{"compound": "Be2As2O7", "space_group": "P-31m", "method": "r²SCAN+rVV10", "net magnetic moment [μB per atom]": 0.0}